Relaxed structures from a DFT study of interstitial C near the interface of Al2O3 on 4H-SiC(0001)

They can include metastable forms and reference structures, such as a clean host or a free molecule. Learned potentials proposed many of the starting structures, and made any amorphous part.

A periodic cell (Al50C76H4O81Si75, charge +1, net moment 1 μB), relaxed in r2SCAN:
286
Lattice="11.0974 0 0 -0.4268 11.0892 0 0.2194 0.2714 24.2736" pbc="T T T"
C 8.171 0.783 0.124
C 10.317 3.061 0.216
C 7.306 3.732 0.213
C 4.271 4.423 0.174
C 6.475 6.641 0.225
C 0.433 8.188 0.216
C 5.578 9.614 0.177
C 0.05 0.076 0.293
C 5.166 1.499 0.312
C 3.418 7.493 0.262
C 8.675 8.899 0.253
C 2.578 10.46 0.288
C 2.203 2.319 0.377
C 1.282 5.214 0.37
C 9.451 5.962 0.425
Si 6.477 0.25 0.803
Si 8.598 2.505 0.791
Si 5.599 3.253 0.838
Si 4.73 6.172 0.761
Si 6.885 8.385 0.784
Si 0.45 1.824 0.885
Si 7.722 5.434 0.901
Si 1.698 6.993 0.865
Si 3.915 9.188 0.893
Si 0.865 9.882 0.888
Si 8.993 10.667 0.854
Si 3.483 1.056 0.981
Si 2.629 4.037 1.002
Si 10.696 4.721 1.047
Si 9.906 7.68 0.989
C 6.464 0.278 2.723
C 8.596 2.503 2.724
C 5.597 3.25 2.746
C 4.729 6.207 2.702
C 6.903 8.421 2.708
C 3.467 1.04 2.825
C 0.487 1.785 2.78
C 2.613 4.006 2.848
C 7.728 5.453 2.787
C 1.746 6.947 2.773
C 9.877 7.687 2.841
C 3.884 9.183 2.769
C 0.909 9.907 2.778
C 9.019 10.648 2.753
C 10.714 4.721 2.879
Si 1.752 0.539 3.419
Si 9.866 1.283 3.392
Si 6.888 2.01 3.361
Si 3.909 2.77 3.432
Si 8.993 4.216 3.428
Si 6.014 4.977 3.382
Si 3.043 5.74 3.414
Si 8.156 7.186 3.403
Si 5.182 7.929 3.351
Si 2.182 8.671 3.408
Si 10.295 9.421 3.417
Si 7.313 10.143 3.373
Si 4.339 10.89 3.407
Si 0.906 3.492 3.46
Si 0.057 6.457 3.458
C 1.76 0.534 5.311
C 9.873 1.279 5.295
C 6.884 2.009 5.272
C 3.902 2.756 5.317
C 0.912 3.488 5.338
C 9.009 4.224 5.316
C 6.021 4.976 5.283
C 3.044 5.721 5.311
C 0.058 6.449 5.337
C 8.16 7.191 5.296
C 5.177 7.929 5.265
C 2.188 8.665 5.305
C 10.301 9.417 5.306
C 7.311 10.142 5.277
C 4.325 10.885 5.297
Si 6.459 0.283 5.906
Si 3.47 1.027 5.927
Si 0.483 1.762 5.942
Si 8.585 2.5 5.92
Si 5.614 3.249 5.913
Si 2.622 3.989 5.938
Si 10.722 4.719 5.946
Si 7.732 5.467 5.914
Si 4.753 6.21 5.917
Si 1.764 6.943 5.946
Si 9.87 7.689 5.927
Si 6.88 8.42 5.911
Si 3.899 9.158 5.917
Si 0.911 9.896 5.934
Si 9.016 10.642 5.916
C 6.449 0.276 7.794
C 3.471 1.026 7.817
C 0.491 1.757 7.834
C 8.586 2.497 7.81
C 5.62 3.25 7.803
C 2.624 3.982 7.827
C 10.728 4.715 7.835
C 7.747 5.471 7.796
C 4.757 6.206 7.81
C 1.764 6.932 7.837
C 9.875 7.688 7.81
C 6.878 8.415 7.803
C 3.893 9.156 7.817
C 0.917 9.886 7.826
C 9.017 10.638 7.805
Si 8.145 0.766 8.422
Si 5.185 1.52 8.425
Si 10.293 2.982 8.446
Si 7.327 3.759 8.429
Si 4.335 4.479 8.431
Si 9.45 5.969 8.441
Si 6.469 6.687 8.444
Si 3.474 7.43 8.447
Si 8.583 8.909 8.433
Si 5.602 9.64 8.449
Si 10.732 11.113 8.443
Si 2.204 2.258 8.462
Si 1.343 5.202 8.463
Si 0.481 8.162 8.463
Si 2.618 10.396 8.459
C 8.12 0.754 10.311
C 5.189 1.534 10.305
C 10.28 2.967 10.342
C 7.343 3.78 10.333
C 4.341 4.47 10.328
C 9.472 5.983 10.318
C 6.48 6.673 10.338
C 3.465 7.417 10.348
C 8.575 8.909 10.316
C 10.734 11.097 10.338
C 2.214 2.263 10.39
C 1.349 5.182 10.378
C 0.49 8.149 10.378
C 5.589 9.624 10.357
C 2.619 10.405 10.373
Si 0.487 1.743 10.921
Si 8.546 2.472 10.873
Si 5.649 3.258 10.878
Si 10.711 4.714 10.947
Si 4.777 6.197 10.938
Si 3.883 9.135 10.943
Si 8.989 10.632 10.879
Si 6.41 0.263 10.972
Si 3.508 1.047 10.994
Si 2.653 3.987 10.971
Si 7.803 5.507 11.007
Si 1.765 6.897 10.964
Si 9.857 7.703 10.971
Si 6.872 8.392 10.987
Si 0.917 9.873 10.982
H 0.531 1.68 12.404
H 4.744 6.175 12.432
O 8.357 2.387 12.521
O 5.699 3.272 12.549
O 10.623 4.707 12.539
O 9.012 10.697 12.52
O 6.172 0.263 12.596
O 1.869 6.861 12.639
O 9.708 7.881 12.639
O 6.878 8.221 12.588
O 3.74 9.192 12.614
O 0.909 9.691 12.648
O 3.655 1.105 12.673
O 2.853 4.048 12.674
O 8.051 5.63 12.665
Al 4.24 10.789 13.434
Al 4.248 3.176 13.598
Al 9.273 4.255 13.588
Al 8.065 7.394 13.573
Al 2.12 8.483 13.623
Al 9.487 1.052 13.691
Al 9.986 9.431 13.673
Al 6.961 2.425 13.782
Al 2.566 5.502 13.937
O 10.186 2.662 14.015
O 10.342 11.099 14.411
O 7.95 1.047 14.609
O 7.754 3.831 14.591
O 8.577 8.906 14.621
O 2.697 10.088 14.604
O 5.342 2.189 14.665
C 1.874 1.635 14.826
O 4.024 4.582 14.764
O 2.86 7.149 14.751
O 0.399 8.844 14.844
Al 0.887 10.633 14.831
Al 0.388 3.062 15.014
O 1.28 4.632 14.979
O 2.981 1.96 15.129
O 9.826 5.176 15.08
O 5.091 10.612 15.14
O 7.638 6.78 15.248
Al 7.937 5.123 15.803
Al 6.685 11.222 15.795
Al 0.146 5.564 16.047
Al 3.803 9.693 16.091
Al 4.784 1.451 16.19
Al 8.09 8.385 16.244
Al 4.519 4.499 16.465
Al 2.848 7.239 16.512
O 10.884 2.468 16.589
O 0.551 10.77 16.635
O 0.987 6.949 16.668
Al 0.334 8.632 16.716
O 6.32 4.446 16.802
O 4.526 8.079 16.819
O 6.424 1.407 16.92
O 2.295 8.96 16.884
O 7.324 10.023 16.901
O 3.467 11.214 17.021
O 4.176 2.868 17.18
O 9.651 8.443 17.174
O 8.969 5.157 17.34
O 3.287 5.611 17.291
Al 0.199 1.058 17.605
O 0.401 4.728 17.666
O 7.249 7.462 17.711
Al 6.835 2.96 17.753
Al 10.039 3.652 17.796
Al 1.919 10.55 17.843
O 8.532 2.718 18.156
Al 5.598 7.82 18.231
O 1.864 1.217 18.329
Al 8.648 6.564 18.38
Al 1.93 5.21 18.452
O 9.626 11.245 18.527
Al 3.344 2.175 18.581
O 0.542 9.096 18.609
Al 7.09 10.346 18.691
O 5.508 9.523 18.896
Al 9.868 9.146 19.025
O 10.707 2.567 19.158
O 2.436 3.606 19.226
Al 9.137 1.484 19.413
O 6.14 3.494 19.389
O 2.634 10.089 19.366
O 7.37 0.848 19.549
O 4.612 1.211 19.49
O 5.335 6.496 19.53
O 9.819 7.297 19.463
O 8.141 9.314 19.616
O 1.694 6.482 19.697
Al 4.27 10.491 19.699
O 8.121 5.559 19.758
Al 1.761 8.469 19.831
Al 6.463 5.159 19.957
Al 1.056 2.846 20.093
Al 5.905 2.077 20.488
O 3.389 8.203 20.569
Al 9.421 6.308 20.94
O 10.179 9.761 20.905
O 1.528 1.373 21.027
Al 4.394 6.941 21.085
O 9.623 1.22 21.201
O 0.664 4.186 21.158
Al 1.492 5.825 21.436
Al 8.512 9.203 21.415
Al 11.152 0.293 21.491
O 1.344 9.094 21.525
O 4.504 10.364 21.456
O 4.415 2.574 21.613
O 3.408 5.497 21.604
O 8.272 7.417 21.728
O 7.2 2.355 21.802
O 6.444 5.167 21.789
O 11.015 6.847 21.752
O 5.722 7.91 21.86
O 9.246 4.696 22.006
O 7.275 10.389 21.968
Al 2.981 1.449 22.133
Al 3.008 9.354 22.051
Al 8.265 0.968 22.39
Al 7.652 3.974 22.525
Al 5.758 9.629 22.487
Al 3.922 4.083 22.619
Al 6.87 6.804 22.575
Al 0.005 8.505 22.564
Al 10.84 4.187 22.723
O 2.733 10.965 23.037
O 0.384 0.371 23.141
O 3.493 8.022 23.098
O 9.387 9.161 23.107
O 2.588 2.825 23.174
O 1.225 5.241 23.212
H 5.359 1.762 23.492
H 9.722 6.278 23.611

A periodic cell (Al50C76H4O81Si75), relaxed in r2SCAN:
286
Lattice="11.0974 0 0 -0.4268 11.0892 0 0.2194 0.2714 24.2736" pbc="T T T"
C 8.166 0.774 0.118
C 10.314 3.051 0.208
C 7.303 3.724 0.205
C 4.269 4.414 0.169
C 6.471 6.632 0.216
C 0.425 8.178 0.213
C 5.573 9.605 0.171
C 0.043 0.066 0.291
C 5.163 1.491 0.309
C 3.415 7.489 0.26
C 8.668 8.889 0.252
C 2.573 10.451 0.276
C 2.201 2.31 0.371
C 1.279 5.204 0.362
C 9.447 5.953 0.42
Si 6.473 0.241 0.798
Si 8.595 2.496 0.784
Si 5.596 3.245 0.833
Si 4.727 6.165 0.755
Si 6.879 8.377 0.78
Si 0.447 1.814 0.88
Si 7.718 5.425 0.895
Si 1.693 6.985 0.857
Si 3.911 9.182 0.888
Si 0.861 9.872 0.88
Si 8.987 10.659 0.851
Si 3.479 1.046 0.975
Si 2.626 4.028 0.996
Si 10.692 4.712 1.038
Si 9.9 7.672 0.986
C 6.46 0.272 2.72
C 8.593 2.497 2.72
C 5.595 3.243 2.743
C 4.727 6.2 2.698
C 6.899 8.414 2.704
C 3.464 1.033 2.82
C 0.484 1.779 2.775
C 2.61 3.999 2.842
C 7.724 5.446 2.782
C 1.743 6.939 2.766
C 9.873 7.68 2.838
C 3.881 9.179 2.765
C 0.905 9.901 2.772
C 9.014 10.643 2.751
C 10.711 4.714 2.872
Si 5.178 7.923 3.348
Si 1.749 0.534 3.416
Si 9.863 1.278 3.391
Si 6.886 2.003 3.36
Si 3.906 2.763 3.43
Si 8.99 4.209 3.425
Si 6.011 4.97 3.38
Si 3.04 5.733 3.41
Si 8.151 7.179 3.4
Si 2.179 8.665 3.402
Si 10.291 9.416 3.413
Si 7.308 10.137 3.372
Si 4.335 10.885 3.406
Si 0.903 3.486 3.456
Si 0.053 6.451 3.453
C 1.757 0.532 5.307
C 9.871 1.277 5.293
C 6.881 2.005 5.271
C 3.9 2.752 5.314
C 0.91 3.485 5.333
C 9.006 4.22 5.312
C 6.018 4.97 5.281
C 3.042 5.717 5.305
C 0.055 6.446 5.33
C 8.155 7.186 5.293
C 5.175 7.924 5.26
C 2.185 8.662 5.297
C 10.296 9.414 5.301
C 7.307 10.138 5.275
C 4.322 10.883 5.296
Si 6.456 0.28 5.912
Si 3.468 1.025 5.931
Si 0.481 1.76 5.943
Si 8.581 2.497 5.924
Si 5.612 3.243 5.918
Si 2.62 3.985 5.937
Si 10.719 4.716 5.943
Si 7.728 5.461 5.916
Si 4.751 6.206 5.916
Si 1.762 6.94 5.939
Si 9.865 7.686 5.923
Si 6.876 8.417 5.911
Si 3.896 9.154 5.914
Si 0.907 9.893 5.929
Si 9.011 10.64 5.916
C 6.446 0.274 7.799
C 3.468 1.024 7.819
C 0.491 1.759 7.833
C 8.581 2.496 7.813
C 5.618 3.245 7.806
C 2.624 3.979 7.823
C 10.725 4.715 7.827
C 7.744 5.466 7.797
C 4.757 6.204 7.804
C 1.762 6.931 7.823
C 9.87 7.688 7.802
C 6.876 8.415 7.8
C 3.891 9.152 7.808
C 0.911 9.885 7.814
C 9.012 10.639 7.802
Si 8.141 0.766 8.435
Si 5.181 1.517 8.441
Si 10.29 2.983 8.447
Si 7.323 3.757 8.446
Si 4.336 4.477 8.433
Si 9.448 5.968 8.439
Si 6.469 6.687 8.447
Si 3.471 7.427 8.444
Si 8.581 8.912 8.435
Si 10.729 11.114 8.439
Si 2.204 2.259 8.473
Si 1.343 5.204 8.457
Si 0.478 8.16 8.453
Si 5.597 9.637 8.453
Si 2.614 10.389 8.452
C 8.115 0.757 10.325
C 5.18 1.529 10.323
C 10.277 2.974 10.338
C 4.344 4.475 10.318
C 9.471 5.987 10.311
C 6.483 6.678 10.336
C 3.462 7.413 10.339
C 8.575 8.919 10.315
C 10.732 11.103 10.326
C 2.217 2.269 10.408
C 7.338 3.779 10.355
C 1.35 5.19 10.356
C 0.486 8.15 10.355
C 5.582 9.619 10.355
C 2.611 10.39 10.353
Si 0.483 1.748 10.92
Si 8.549 2.477 10.894
Si 5.633 3.258 10.909
Si 10.719 4.723 10.933
Si 4.779 6.199 10.936
Si 3.874 9.125 10.948
Si 8.993 10.642 10.895
Si 6.401 0.254 10.995
Si 3.496 1.021 11
Si 2.659 4.011 10.983
Si 7.807 5.516 11.021
Si 1.758 6.904 10.961
Si 9.86 7.71 10.966
Si 6.874 8.398 10.99
Si 0.909 9.87 10.965
H 0.49 1.679 12.396
H 4.759 6.194 12.424
O 8.403 2.383 12.545
O 10.672 4.739 12.522
O 9.049 10.73 12.534
O 6.161 0.208 12.61
O 5.665 3.281 12.566
O 1.839 6.886 12.631
O 9.734 7.906 12.626
O 6.9 8.246 12.59
O 3.722 9.158 12.615
O 0.88 9.686 12.622
O 3.61 0.935 12.663
O 2.869 4.159 12.652
O 8.074 5.673 12.663
Al 4.222 10.739 13.447
Al 8.103 7.43 13.573
Al 2.061 8.501 13.648
Al 9.525 1.107 13.71
Al 4.229 3.252 13.734
Al 9.397 4.321 13.65
Al 10.061 9.475 13.668
Al 7.022 2.519 13.82
Al 2.569 5.531 13.922
O 10.28 2.714 14.06
O 10.403 11.16 14.414
O 7.993 1.092 14.648
O 7.864 3.897 14.598
O 8.648 8.924 14.618
O 2.69 10.068 14.628
C 3.125 1.864 14.713
O 5.518 2.371 14.748
O 2.813 7.17 14.75
O 1.836 1.553 14.804
O 4.068 4.748 14.766
O 0.428 8.893 14.84
Al 0.942 10.741 14.905
Al 0.589 2.896 15.011
O 1.315 4.558 14.98
O 9.842 5.378 15.048
O 7.597 6.842 15.245
O 5.061 10.661 15.16
Al 7.09 0.197 15.812
Al 7.945 5.194 15.793
Al 4.677 1.405 16.023
Al 0.186 5.533 16.015
Al 3.79 9.7 16.127
Al 8.104 8.419 16.229
Al 4.516 4.501 16.45
Al 2.847 7.229 16.51
O 10.946 2.43 16.586
O 0.983 6.938 16.657
Al 0.34 8.631 16.702
O 0.541 10.72 16.68
O 6.311 4.46 16.807
O 4.534 8.077 16.805
O 6.334 1.388 16.945
O 2.297 8.934 16.924
O 7.319 10.044 16.885
O 4.062 2.856 17.064
O 3.455 11.183 17.107
O 9.657 8.458 17.179
O 8.966 5.135 17.321
O 3.287 5.616 17.305
Al 0.2 1.021 17.605
O 0.4 4.708 17.648
Al 6.82 2.939 17.698
O 7.267 7.466 17.713
Al 10.045 3.618 17.754
Al 1.905 10.511 17.895
O 8.527 2.678 18.098
Al 5.609 7.813 18.21
O 1.832 1.187 18.377
Al 1.929 5.182 18.438
Al 8.662 6.549 18.361
Al 3.339 2.133 18.5
O 9.622 11.232 18.538
O 0.544 9.076 18.633
Al 7.084 10.344 18.678
O 5.507 9.511 18.891
Al 9.866 9.136 19.015
O 10.679 2.573 19.163
O 2.442 3.575 19.198
Al 9.13 1.482 19.399
O 6.146 3.477 19.361
O 2.621 10.074 19.427
O 4.598 1.218 19.485
O 5.349 6.481 19.511
O 9.816 7.288 19.457
O 7.365 0.84 19.557
O 8.138 9.316 19.613
O 8.134 5.538 19.743
O 1.683 6.448 19.695
Al 4.267 10.503 19.666
Al 1.753 8.43 19.84
Al 6.474 5.138 19.925
Al 1.065 2.811 20.059
Al 5.908 2.068 20.461
O 3.38 8.158 20.568
Al 9.421 6.291 20.927
O 10.179 9.742 20.918
O 1.517 1.357 21.038
Al 4.407 6.91 21.056
O 9.615 1.206 21.197
O 0.682 4.15 21.151
Al 1.494 5.796 21.423
Al 8.506 9.19 21.406
O 4.505 10.345 21.433
Al 11.144 0.283 21.488
O 1.343 9.054 21.534
O 4.425 2.563 21.616
O 3.415 5.478 21.598
O 11.01 6.821 21.749
O 8.271 7.401 21.717
O 7.197 2.345 21.794
O 6.449 5.154 21.769
O 5.719 7.89 21.849
O 9.249 4.676 21.999
Al 3.012 9.339 22.024
O 7.27 10.371 21.971
Al 2.988 1.438 22.114
Al 8.257 0.955 22.378
Al 7.652 3.961 22.512
Al 5.748 9.611 22.475
Al 3.927 4.065 22.611
Al 6.869 6.788 22.562
Al -0.006 8.486 22.556
Al 10.846 4.162 22.706
O 2.736 10.953 23.026
O 0.367 0.352 23.141
O 3.503 8.033 23.103
O 9.375 9.138 23.108
O 2.594 2.807 23.17
O 1.227 5.222 23.204
H 5.357 1.755 23.489
H 9.719 6.268 23.606

A periodic cell (Al50C76H4O81Si75, charge -1, net moment 1 μB), relaxed in r2SCAN:
286
Lattice="11.0974 0 0 -0.4268 11.0892 0 0.2194 0.2714 24.2736" pbc="T T T"
C 8.162 0.778 0.12
C 10.312 3.058 0.209
C 7.3 3.728 0.206
C 4.265 4.418 0.17
C 6.468 6.636 0.217
C 0.421 8.185 0.208
C 5.57 9.609 0.175
C 0.041 0.07 0.287
C 5.16 1.495 0.308
C 3.411 7.495 0.259
C 8.662 8.893 0.255
C 2.569 10.46 0.272
C 2.197 2.317 0.37
C 1.277 5.215 0.372
C 9.445 5.957 0.421
Si 6.471 0.245 0.799
Si 8.592 2.501 0.783
Si 5.594 3.249 0.832
Si 4.723 6.169 0.754
Si 6.876 8.38 0.782
Si 8.984 10.663 0.849
Si 0.444 1.819 0.877
Si 7.716 5.428 0.894
Si 1.689 6.994 0.859
Si 3.906 9.187 0.888
Si 0.857 9.876 0.877
Si 3.476 1.052 0.972
Si 2.623 4.033 0.997
Si 10.691 4.716 1.042
Si 9.899 7.676 0.983
C 6.459 0.272 2.719
C 8.592 2.497 2.719
C 5.593 3.243 2.741
C 4.724 6.2 2.696
C 6.898 8.414 2.704
C 9.014 10.643 2.749
C 3.462 1.034 2.818
C 0.482 1.779 2.773
C 2.609 3.999 2.843
C 7.723 5.446 2.781
C 1.742 6.941 2.767
C 9.872 7.68 2.836
C 3.879 9.179 2.764
C 0.905 9.901 2.769
C 10.709 4.714 2.875
Si 5.177 7.921 3.347
Si 1.747 0.533 3.414
Si 9.861 1.278 3.391
Si 6.885 2.003 3.359
Si 3.905 2.763 3.43
Si 8.989 4.209 3.427
Si 6.01 4.97 3.379
Si 3.038 5.733 3.411
Si 8.152 7.177 3.4
Si 2.177 8.665 3.403
Si 10.29 9.415 3.412
Si 7.308 10.136 3.37
Si 4.334 10.885 3.405
Si 0.902 3.485 3.458
Si 0.052 6.451 3.455
C 1.757 0.527 5.303
C 9.87 1.272 5.292
C 6.882 2.001 5.268
C 3.901 2.747 5.312
C 0.91 3.479 5.333
C 9.007 4.215 5.313
C 6.019 4.966 5.277
C 3.042 5.711 5.304
C 0.055 6.441 5.33
C 8.157 7.18 5.29
C 5.176 7.917 5.256
C 2.184 8.656 5.295
C 10.295 9.409 5.296
C 7.309 10.132 5.269
C 4.323 10.877 5.291
Si 6.459 0.274 5.907
Si 3.468 1.019 5.93
Si 0.481 1.754 5.944
Si 8.581 2.492 5.927
Si 5.613 3.24 5.917
Si 2.62 3.979 5.942
Si 10.721 4.711 5.948
Si 7.729 5.456 5.919
Si 4.752 6.198 5.918
Si 1.762 6.933 5.943
Si 9.866 7.68 5.925
Si 6.878 8.41 5.909
Si 3.898 9.146 5.91
Si 0.905 9.887 5.927
Si 9.012 10.635 5.917
C 6.453 0.264 7.785
C 3.47 1.013 7.812
C 0.49 1.75 7.83
C 8.583 2.488 7.813
C 5.621 3.239 7.801
C 2.625 3.968 7.825
C 10.73 4.707 7.83
C 7.746 5.457 7.797
C 4.758 6.19 7.803
C 1.764 6.919 7.823
C 9.872 7.679 7.8
C 6.88 8.404 7.793
C 3.896 9.138 7.795
C 0.91 9.874 7.806
C 9.015 10.631 7.799
Si 8.145 0.757 8.436
Si 5.191 1.507 8.428
Si 4.336 4.462 8.444
Si 9.449 5.96 8.443
Si 6.469 6.677 8.448
Si 3.474 7.413 8.442
Si 8.584 8.903 8.436
Si 5.602 9.627 8.444
Si 2.616 10.371 8.437
Si 10.732 11.105 8.443
Si 2.202 2.245 8.477
Si 10.292 2.974 8.451
Si 7.324 3.748 8.454
Si 1.348 5.19 8.47
Si 0.481 8.149 8.456
C 8.125 0.748 10.32
C 5.201 1.513 10.291
C 10.275 2.971 10.34
C 4.345 4.452 10.332
C 9.472 5.979 10.31
C 6.482 6.668 10.332
C 3.466 7.393 10.329
C 8.578 8.909 10.312
C 5.589 9.607 10.335
C 2.615 10.362 10.316
C 10.736 11.084 10.331
C 2.22 2.242 10.409
C 7.336 3.769 10.362
C 1.36 5.166 10.372
C 0.491 8.131 10.352
Si 0.475 1.735 10.944
Si 8.551 2.467 10.904
Si 5.635 3.23 10.921
Si 10.719 4.718 10.941
Si 4.779 6.182 10.939
Si 3.881 9.109 10.929
Si 8.996 10.63 10.904
Si 6.412 0.238 10.991
Si 3.521 0.983 10.954
Si 2.665 3.971 11.015
Si 7.805 5.511 11.027
Si 1.767 6.886 10.97
Si 9.863 7.702 10.971
Si 6.876 8.389 10.986
Si 0.923 9.852 10.963
H 4.76 6.179 12.426
O 8.409 2.376 12.549
O 10.662 4.757 12.527
O 9.05 10.722 12.535
O 6.2 0.169 12.601
O 3.701 0.903 12.563
O 5.663 3.222 12.578
O 1.858 6.861 12.633
O 9.736 7.902 12.624
O 6.9 8.247 12.584
O 3.749 9.133 12.581
O 0.903 9.669 12.609
O 2.873 4.059 12.691
O 8.052 5.692 12.66
Al 4.229 10.719 13.427
H 1.786 1.581 13.541
Al 8.095 7.423 13.576
Al 9.548 1.108 13.732
Al 9.439 4.311 13.693
Al 2.073 8.483 13.665
Al 10.07 9.466 13.688
Al 7.054 2.525 13.837
Al 4.241 3.124 13.777
Al 2.563 5.481 13.962
O 10.298 2.719 14.075
O 10.352 11.118 14.454
C 1.947 1.572 14.639
O 7.882 3.915 14.6
O 8.652 8.899 14.618
O 2.761 9.995 14.606
O 8.006 1.105 14.662
O 3.338 1.925 14.84
O 5.586 2.395 14.807
O 4.046 4.666 14.781
O 2.824 7.136 14.759
O 0.452 8.888 14.824
Al 0.971 10.811 14.874
O 1.28 4.631 15.004
Al 0.626 2.892 15.068
O 9.819 5.435 15.053
O 5.07 10.691 15.154
O 7.553 6.856 15.252
Al 7.07 0.23 15.816
Al 7.933 5.215 15.795
Al 0.165 5.578 16.029
Al 4.654 1.504 16.064
Al 3.798 9.732 16.107
Al 8.09 8.433 16.229
Al 4.514 4.526 16.469
Al 2.841 7.255 16.512
O 10.846 2.469 16.638
O 0.977 6.975 16.686
Al 0.337 8.673 16.685
O 0.501 10.66 16.688
O 6.316 4.504 16.813
O 4.542 8.102 16.802
O 2.314 8.96 16.942
O 7.315 10.067 16.883
O 6.323 1.386 16.988
O 3.405 11.249 17.048
O 4.161 2.914 17.194
O 9.646 8.47 17.186
O 8.954 5.167 17.325
O 3.284 5.645 17.317
Al 0.171 0.997 17.51
Al 6.776 2.966 17.703
O 0.376 4.743 17.663
O 7.263 7.494 17.727
Al 10.009 3.65 17.786
Al 1.894 10.542 17.875
O 8.476 2.718 18.12
Al 5.604 7.841 18.206
O 1.786 1.218 18.346
Al 1.91 5.212 18.433
Al 8.653 6.571 18.362
O 10.036 0.209 18.543
Al 3.307 2.155 18.521
O 0.535 9.085 18.653
Al 7.085 10.384 18.673
O 5.508 9.54 18.895
Al 9.865 9.131 19.01
O 2.408 3.599 19.207
O 10.589 2.695 19.263
Al 9.117 1.539 19.407
O 6.131 3.499 19.384
O 2.615 10.107 19.412
O 4.571 1.226 19.506
O 5.347 6.502 19.513
O 9.804 7.303 19.468
O 7.347 0.863 19.59
O 8.144 9.354 19.613
O 1.686 6.474 19.707
Al 4.263 10.515 19.679
O 8.127 5.56 19.751
Al 1.758 8.454 19.827
Al 6.468 5.155 19.925
Al 1.025 2.847 20.06
Al 5.907 2.073 20.454
O 3.392 8.192 20.557
Al 9.411 6.304 20.929
O 10.182 9.743 20.941
O 1.499 1.383 21.031
Al 4.402 6.928 21.045
O 9.601 1.205 21.213
O 0.693 4.179 21.178
Al 1.488 5.822 21.429
Al 8.499 9.207 21.404
O 4.503 10.359 21.446
Al 11.133 0.301 21.482
O 1.35 9.058 21.531
O 4.417 2.579 21.623
O 3.413 5.503 21.607
O 8.262 7.418 21.72
O 7.185 2.357 21.808
O 6.445 5.168 21.775
O 10.997 6.836 21.758
O 5.71 7.899 21.857
O 9.242 4.692 22.008
Al 3.01 9.354 22.025
O 7.261 10.377 21.981
Al 2.975 1.457 22.102
Al 8.243 0.963 22.378
Al 7.645 3.972 22.511
Al -0.018 8.514 22.538
Al 5.742 9.617 22.48
Al 3.92 4.079 22.607
Al 6.863 6.798 22.562
Al 10.842 4.185 22.711
O 2.728 10.971 23.023
O 0.375 0.347 23.137
O 3.496 8.048 23.105
O 9.364 9.149 23.115
O 2.583 2.82 23.172
O 1.223 5.246 23.218
H 5.353 1.76 23.488
H 9.72 6.273 23.608
